DFT results

monoclinic FeOsO<sub>4</sub> in No. 13
functional: r²SCAN, by a search for non-collinear orders
net magnetisation with non-collinear spins allowed: 2.00 μB per formula unit

monoclinic Li<sub>2</sub>YVN<sub>3</sub> in No. 12
functional: r²SCAN+rVV10
E<sub>f</sub>: -1.2 eV per atom

Sn2IF3 in Cmcm
functional: DFT (r2SCAN)
magnetic moment: 0.0 μB per atom

monoclinic Ni<sub>2</sub>PdCl<sub>6</sub> in No. 13
functional: DFT-PBE
volumetric mass density: 3.28 g/cm3
energy relative to competing phases: 67 meV/atom
cohesive energy of the solid: 2.99 eV per atom

monoclinic LiAuHfTe<sub>3</sub> in No. 11
functional: DFT (r2SCAN)
calculated bandgap energy: 0.6 eV

rhombohedral EuCdPH in No. 166
functional: DFT (r2SCAN)
volume per atom: 20 Å3/atom

LiSbS2 in C2/c
functional: G0W0@r²SCAN (with r²SCAN's spin-orbit coupling added)
calculated minimum direct band gap (G0W0+SOC): 0.96 eV
lowest direct bandgap relative to the fundamental bandgap (one-shot GW with spin-orbit interaction): 0.05 eV

monoclinic Na<sub>5</sub>IO<sub>6</sub> in No. 12
functional: DFT (r2SCAN)
volume per atom: 12 Å3/atom

triclinic MnSbO<sub>4</sub> in No. 2
functional: DFT-PBE
magnetic moment: 0.0 μB per atom

BaFe2Si2O8 in P-3
functional: DFT-PBEsol
volumetric mass density: 3.59 g/cm3

ZnSc<sub>2</sub>Se<sub>4</sub> spinel
functional: r²SCAN+rVV10
remark: the crystal is unstable
reaction energy for release of solid selenium: 1.56 eV per Se atom

WMnO5 in #2
functional: r²SCAN+U
magnetic moment: 0.0 μB per atom

orthorhombic LaYO<sub>2</sub>Cl<sub>2</sub> in No. 51
functional: DFT (r2SCAN)
E<sub>f</sub>: -3.5 eV per atom

SD-Li<sub>2</sub>PO<sub>2</sub>N
functional: DFT (r2SCAN)
volumetric mass density: 2.64 g/cm3
energy relative to competing phases: -7 meV/atom
cohesive energy of the solid: 4.89 eV per atom

orthorhombic MnFeSiO<sub>4</sub> in No. 74
functional: r²SCAN+U
E<sub>f</sub>: -2.3 eV per atom

rhombohedral Ge in No. 166
functional: PET-MAD, harmonic (on a structure that the potential relaxed and DFT didn't)
frequency of the softest zone-centre optic mode with a machine-learning interatomic potential (negative when imaginary): -57 cm^-1
highest zone-centre mode wavenumber from an ML force field neglecting LO/TO splitting: 289 cm^-1
minimum phonon frequency over cell-doubling q-points with a machine-learned interatomic potential (negative values denote imaginary frequencies): -57 cm^-1
frequency of the most unstable phonon mode with a machine-learned interatomic potential (negative, or 0 if all modes are stable): -57 cm^-1
highest phonon frequency from a machine-learned interatomic potential: 289 cm^-1
expt.: Ge (diamond, Fd-3m): highest zone-centre phonon 300.7 cm⁻¹ (single crystal, 298 K, Raman scattering)

rhombohedral LuInIr<sub>2</sub>S<sub>6</sub> in No. 146
functional: DFT (r2SCAN)
elastic shear modulus: 41 GPa
modulus of elasticity in tension: 110 GPa

orthorhombic Zr<sub>2</sub>Mn<sub>2</sub>BeSn in No. 63
functional: DFT (r2SCAN)
volumetric mass density: 6.71 g/cm3
energy relative to competing phases: 113 meV/atom
cohesive energy of the solid: 4.41 eV per atom
density of states at the Fermi level: 0.51 per eV per atom

GdPd7B2 in C222
functional: DFT (r2SCAN)
E<sub>f</sub>: -0.4 eV per atom

tetragonal CsSrBi in No. 129
functional: DFT (r2SCAN)
magnetic moment: 0.0 μB per atom

tetragonal Hg<sub>2</sub>SO<sub>4</sub> in No. 119
functional: DFT (r2SCAN)
volumetric mass density: 6.36 g/cm3
energy relative to competing phases: 128 meV/atom
cohesive energy of the solid: 3.10 eV per atom

rhombohedral Sr<sub>3</sub>BiCrTc<sub>3</sub>O<sub>12</sub> in No. 146
functional: r²SCAN+U
E<sub>f</sub>: -2.3 eV per atom

tetragonal FeBe<sub>3</sub> in No. 123
functional: DFT (r2SCAN)
volume per atom: 8 Å3/atom

orthorhombic Ti<sub>2</sub>MoSi<sub>6</sub> in No. 21
functional: DFT (r2SCAN)
bulk elastic modulus: 172 GPa